Calculated properties

According to r2SCAN, cleavage on the (311) plane of CaF2 in Fm-3m (fluorite-type structure, a corrugated cut whose sides interlock by 0.82 Å, with F outermost on both sides) (remark: not checked against measurements) has a relaxed W_sep (1×1 cell, total for the two surfaces) of 1.679 J m-2.

According to ωB97M-V//PBE0-D3(BJ), the gas-phase reaction Al(CH3)ClF → Al(CH3)Cl + F (remark: not checked against measurements) has a reaction enthalpy at 298 K of 659.0 kJ/mol.

At the r2SCAN on r2SCAN+rVV10 geometries level, a C atom (in C4H8O; bonded to 3 H and C) of reacted butanal (inserted into a surface Si-O bond) on amorphous SiO2 with 4.1 OH per nm² (coverage 0.69 per nm²) (remark: one small patch, and a learned potential made the glass; the surface is metastable, as it has a lower form; other products may be lower) shows a ground-state q_Bader(C) of 0.05 e, a Bader charge of C with the core hole (hole charge included) of -1.09 e and a gain in QTAIM electron population of the adsorbate due to the core hole (exaggerates the charge transfer) of 0.08.

According to B3LYP-D4/C-PCM with 12 explicit outer waters, aqueous-phase [Si(C2H4NO2)(OH)3] (trigonal bipyramidal, singlet, ligand bound by 1 O on N and 1 carbonyl O, protonated at amide N; ligand, in any protonation state: acetohydroxamate) has a mean bond length from Si to the ligand's O on N of 1.726 Å, a mean bond length from Si to the ligand's carbonyl O of 1.964 Å, an average Si–OH bond length of 1.671 Å, a number of hydrogen bonds donated to outer-sphere water molecules of 3 and a number of HOH···solute hydrogen bonds from the outer waters of 4.